DFT results

NiCo3S4 (R3m)
functional: r²SCAN+rVV10
remark: the magnetic order is undecided
magnetization M: 0.00 μ_B/atom

CsFeO2 (P42/mnm)
functional: r²SCAN+U
magnetization M: 0.00 μ_B/atom

Y2MoO5(O2) (P2/c)
functional: r²SCAN+rVV10
magnetization M: 0.00 μ_B/atom

VPd2 (C2/c)
functional: r2SCAN meta-GGA
magnetization M: 0.00 μ_B/atom

YIn3O6 (P21/m)
functional: r2SCAN meta-GGA
magnetization M: 0.00 μ_B/atom

Y2FeRuC2 (P42/mcm)
functional: DFT (PBEsol)
magnetization M: 0.00 μ_B/atom

Ba2Sc2Te5 (Cmc21)
functional: r2SCAN meta-GGA
magnetization M: 0.00 μ_B/atom

AgRuO(PO4) (Pnna)
functional: r²SCAN+rVV10
magnetization M: 0.00 μ_B/atom

LaPt2B (P6222)
functional: r2SCAN meta-GGA
magnetization M: 0.00 μ_B/atom

Sr2YBiSe5 (Pnma)
functional: r2SCAN meta-GGA
magnetization M: 0.00 μ_B/atom

Ni2MoS5 (Pm)
functional: r²SCAN+rVV10
magnetization M: 0.00 μ_B/atom

NaLi3Fe4Mo4O20 (Cm)
functional: r²SCAN+U
magnetization M: 0.00 μ_B/atom

FeWBr3Cl3 (Pmma)
functional: r²SCAN+U+rVV10
magnetization M: 0.00 μ_B/atom

CaHgPoTe (Pmmm)
functional: r²SCAN+rVV10
magnetization M: 0.00 μ_B/atom

orthorhombic YFO
functional: HSE06 hybrid DFT
magnetization M: 0.00 μ_B/atom

ScSbS3 (R3c)
functional: r²SCAN+rVV10
magnetization M: 0.00 μ_B/atom